At the B3LYP-D4/C-PCM with no outer waters level, MoF6²⁻ (aq) (octahedral, S = 1) shows a highest normal-mode frequency (harmonic) of 568 cm^-1.
At the B3LYP-D4/C-PCM with no outer waters level, [Cu(OH)(H2O)5]²⁺(aq) (octahedral, S = 1) (remark: a ligand is largely a radical, so the oxidation state is only formal) shows a highest normal-mode frequency (harmonic) of 3838 cm^-1.
At the B3LYP-D4/C-PCM with no outer waters level, aqueous-phase [MoO2(C4H4O6)(OH)(H2O)]− (distorted octahedral, singlet, ligand bound by 1 alcohol O and 1 carboxyl O, protonated at alcohol O and carboxyl O; ligand, in any protonation state: L-tartrate) shows a highest normal-mode frequency (harmonic) of 3806 cm^-1.
According to B3LYP-D4/C-PCM with no outer waters, [Co(C3H10N2)(H2O)4]²⁺(aq) (octahedral, quartet, ligand bound by 2 amine N; ligand, in any protonation state: 1,3-diaminopropane) has a highest normal-mode frequency (harmonic) of 3835 cm^-1.
At the B3LYP-D4/C-PCM with no outer waters level, the aqueous [Fe(C2H3N3)(H2O)5]³⁺ ion (octahedral, sextet, ligand bound by 1 ring N, protonated at ring N; ligand, in any protonation state: 1,2,3-triazole) shows a highest normal-mode frequency (harmonic) of 3797 cm^-1.
At the B3LYP-D4/C-PCM with no outer waters level, the aqueous [Cu(C2H7NO)(OH)(H2O)2]⁺ ion (square pyramidal, doublet, ligand bound by 1 alcohol OH and 1 amine N, protonated at coordinated alcohol O; ligand, in any protonation state: ethanolamine) shows a highest normal-mode frequency (harmonic) of 3836 cm^-1.
At the B3LYP-D4/C-PCM with no outer waters level, the uncharged aqueous species [WO2(C2H4O2)(OH)2(H2O)] (distorted octahedral, singlet, ligand bound by 1 carboxyl O, protonated at carboxyl O; ligand, in any protonation state: acetate) shows a highest normal-mode frequency (harmonic) of 3821 cm^-1.
According to B3LYP-D4/C-PCM with no outer waters, the uncharged aqueous species [La(OH)3(H2O)4] (roughly pentagonal bipyramidal, singlet) has a highest normal-mode frequency (harmonic) of 3825 cm^-1.
At the B3LYP-D4/C-PCM with no outer waters level, the uncharged aqueous species [WO(C2H2O3)(OH)2(H2O)] (distorted octahedral, singlet, ligand bound by 1 alcohol O and 1 carboxyl O; ligand, in any protonation state: glycolate) shows a highest normal-mode frequency (harmonic) of 3820 cm^-1.
At the B3LYP-D4/C-PCM with no outer waters level, aqueous [Zn(C2H8N2)2(H2O)2]²⁺ (octahedral, singlet, ligand bound by 4 amine N; ligand, in any protonation state: ethylenediamine) shows a highest normal-mode frequency (harmonic) of 3837 cm^-1.
According to B3LYP-D4/C-PCM with no outer waters, [Cr(H2O)6]²⁺(aq) (octahedron, 2S+1 = 5) has a highest normal-mode frequency (harmonic) of 3839 cm^-1.
At the B3LYP-D4/C-PCM with no outer waters level, aqueous [Al(C2H5O7P2)(OH)(H2O)3]⁻ (octahedral, singlet, ligand bound by 2 phosphoryl O, protonated at alcohol O and phosphoryl O; ligand, in any protonation state: 1-hydroxyethane-1,1-diphosphonate) shows a highest normal-mode frequency (harmonic) of 3833 cm^-1.
At the B3LYP-D4/C-PCM with no outer waters level, CrCl5(H2O)²⁻ (aq) (spin-3/2 octahedral complex) shows a highest normal-mode frequency (harmonic) of 3761 cm^-1.
According to B3LYP-D4/C-PCM with no outer waters, aqueous-phase [Si(C2H2O3)(OH)3]− (trigonal bipyramidal, singlet, ligand bound by 1 alcohol O and 1 carboxyl O; ligand, in any protonation state: glycolate) has a highest normal-mode frequency (harmonic) of 3839 cm^-1.
At the B3LYP-D4/C-PCM with no outer waters level, aqueous-phase [Cu(C5H7O2)(OH)]− (T-shaped, singlet, ligand bound by 2 carbonyl O; ligand, in any protonation state: acetylacetonate) shows a highest normal-mode frequency (harmonic) of 3813 cm^-1.
At the B3LYP-D4/C-PCM with no outer waters level, RuF5(OH)²⁻ (aq) (octahedral, S = 1) shows a highest normal-mode frequency (harmonic) of 3738 cm^-1.
According to B3LYP-D4/C-PCM with no outer waters, the uncharged aqueous species [PtCl(OH)3(H2O)2] (S = 0 state in an octahedral environment) has a highest normal-mode frequency (harmonic) of 3756 cm^-1.
According to B3LYP-D4/C-PCM with no outer waters, the aqueous [Cu(C2F3O2)(H2O)5]⁺ ion (octahedral, doublet, ligand bound by 1 carboxyl O; ligand, in any protonation state: trifluoroacetate) has a highest normal-mode frequency (harmonic) of 3842 cm^-1.
According to B3LYP-D4/C-PCM with no outer waters, the uncharged aqueous species [RuO(OH)4] (singlet complex with a distorted square-pyramidal structure) has a highest normal-mode frequency (harmonic) of 3700 cm^-1.
At the B3LYP-D4/C-PCM with no outer waters level, the aqueous [VO(C2HO4)(OH)(H2O)2]⁺ ion (distorted octahedral, singlet, ligand bound by 2 carboxyl O, protonated at carboxyl O; ligand, in any protonation state: oxalate) shows a highest normal-mode frequency (harmonic) of 3829 cm^-1.
According to B3LYP-D4/C-PCM with no outer waters, aqueous [SnCl4(H2O)2] (octahedral, singlet) has a highest normal-mode frequency (harmonic) of 3774 cm^-1.
At the B3LYP-D4/C-PCM with no outer waters level, the aqueous [Fe(NH2OH)3(H2O)3]³⁺ ion (octahedral, sextet, ligand bound by 3 O on N, protonated at amine N ×3; ligand, in any protonation state: hydroxylamine) shows a highest normal-mode frequency (harmonic) of 3809 cm^-1.
According to B3LYP-D4/C-PCM with no outer waters, the aqueous [Fe(NH3)2(H2O)4]³⁺ ion (octahedral structure, 2S + 1 = 6) has a highest normal-mode frequency (harmonic) of 3798 cm^-1.
According to B3LYP-D4/C-PCM with no outer waters, the uncharged aqueous species [Ni(C2H6O7P2)(H2O)4] (octahedral, triplet, ligand bound by 2 phosphoryl O, protonated at alcohol O and phosphoryl O ×2; ligand, in any protonation state: 1-hydroxyethane-1,1-diphosphonate) has a highest normal-mode frequency (harmonic) of 3827 cm^-1.